Simulation summary

[PBE] MgZnO2 (space group P4/mmm), (110) surface, 6.3 Å film (remark: doubtful: it includes the strain energy of another functional's geometry): surface energy = 0.55 J m-2
[PET-OMat-S (machine-learned potential)] LaNiSi (space group I41md), (100) surface, 10.5 Å film: surface energy = 1.14 J m-2
[SevenNet-0 (machine-learned potential)] Hg3Li (space group P63/mmc), (0001) surface, 12.0 Å film: surface energy = 0.16 J m-2
[r2SCAN] tetragonal CsSeO4 (space group #141), (001) face, 10.9 Å slab: surface energy = 0.13 J m-2